Simulation summary

When SrPdSn$_{2}$ [Cmcm] is calculated with HSE06, the formation energy per atom is -0.8 eV atom⁻¹.
When ordered Sr$_{0.5}$Ca$_{0.5}$AuGa [P$\bar{3}$m1] is calculated with LDA (remark: doubtful: it includes the strain energy of another functional's geometry), the formation energy per atom is -0.7 eV atom⁻¹.
When Co$_{4}$Si [I4/m] (spin-polarized, FM) is calculated with HSE06 (remark: doubtful: it includes the strain energy of another functional's geometry), the formation energy per atom is -0.3 eV atom⁻¹.
When Fe$_{3}$Rh$_{5}$ [P4/mmm] is calculated with BEEF-vdW (remark: doubtful: it includes the strain energy of another functional's geometry), the formation energy per atom is 0.0 eV atom⁻¹.
When Ba$_{5}$Zn$_{6}$ [P$\bar{6}$m2] is calculated with TPSS (remark: doubtful: it includes the strain energy of another functional's geometry), the formation energy per atom is -0.1 eV atom⁻¹.
When ordered Mg$_{1.5}$Cd$_{0.5}$Hf$_{2}$Co$_{3}$ [Pm] is calculated with PET-OMat-S (machine-learned potential), the formation energy per atom is -0.1 eV atom⁻¹.
We ran LDA on RhCo$_{3}$C [Pm$\bar{3}$m] (remark: doubtful: it includes the strain energy of another functional's geometry) and found that its formation energy per atom is 0.2 eV atom⁻¹.
When MnPt$_{4}$Pd$_{3}$ [I4/mmm] is calculated with PBEsol, the formation energy per atom is -0.2 eV atom⁻¹.
When YNbCN [P-6m2] is calculated with TPSS (remark: doubtful: it includes the strain energy of another functional's geometry), the formation energy per atom is -1.0 eV atom⁻¹.
We ran r2SCAN+D3(BJ) on LaZnGeI [R$\bar{3}$m] and found that its formation energy per atom is -1.1 eV atom⁻¹.
When TaW$_{3}$S$_{5}$Te$_{3}$ [P3m1] is calculated with r2SCAN (remark: doubtful: it includes the strain energy of another functional's geometry), the formation energy per atom is -0.6 eV atom⁻¹.
When LiBiOSe [P4/nmm] is calculated with HSE06, the formation energy per atom is -1.1 eV atom⁻¹.
When Cu$_{2}$Sn$_{2}$PBi$_{3}$ [C2] is calculated with r2SCAN, the formation energy per atom is 0.1 eV atom⁻¹.
We ran r2SCAN on delta-MoN [P6$_{3}$mc] and found that its formation energy per atom is -0.5 eV atom⁻¹. Measurements on MoN (phase not stated) find a formation enthalpy of -70 kJ/mol, or -0.363 eV/atom.
We ran PET-MAD-S 1.6 (machine-learned potential) on SnSc2Se2Te2 [Imm2] and found that its formation energy per atom is -1.2 eV atom⁻¹.
When La$_{3}$Cu$_{2}$O$_{7}$ [I4/mmm] is calculated with r2SCAN, the formation energy per atom is -2.6 eV atom⁻¹.
We ran vdW-DF-C09 on Cd$_{3}$SeTe$_{2}$ [P$\bar{3}$m1] and found that its formation energy per atom is -0.3 eV atom⁻¹.
We ran MACE-MPA-0 (machine-learned potential) on Ba$_{3}$CaRu$_{2}$S$_{9}$ [P$\bar{3}$m1] and found that its formation energy per atom is -1.0 eV atom⁻¹.
When Ca$_{2}$MgHg$_{4}$Ga$_{3}$ [P$\bar{4}$m2] is calculated with PBEsol, the formation energy per atom is -0.4 eV atom⁻¹.
When NaGaP [C2/m] is calculated with PET-OMat-S (machine-learned potential), the formation energy per atom is -0.4 eV atom⁻¹.
We ran r2SCAN on Pb$_{6}$CdTe$_{7}$ [I4/mmm] and found that its formation energy per atom is -0.5 eV atom⁻¹.
When HfZr$_{2}$CrN$_{4}$ [C2] is calculated with r2SCAN, the formation energy per atom is -1.6 eV atom⁻¹.
We ran HSE06 on La$_{2}$PtCuAl$_{4}$ [Amm2] and found that its formation energy per atom is -0.8 eV atom⁻¹.
When YS [P6$_{3}$/mmc] (starting prototype: NiAs) is calculated with PBEsol, the formation energy per atom is -2.0 eV atom⁻¹.